Formula & Space group & System & Theory & Remark & ΔE_sub [eV] \\
\hline
Ge1 Y1 Zr1 & I4/mmm & Al-for-Ge substitution, 1/10 substitution & GAM & doubtful: it includes the strain energy of another functional's geometry & 1.12 \\
As3 Sb1 Te6 & P21/m & Si-for-As substitution (site 1 of 3), 1/12 substitution & r2SCAN+D3(BJ) & - & 0.28 \\
Ag3Cu4 & I4/mmm & Cd substituting for Ag (12-fold site), 1 in 15 & DFT-r2SCAN & - & -0.22 \\
SrIrGaO6 & P312 & Zn substituting for Ga, 1 in 6 & DFT-PBEsol & - & 2.35 \\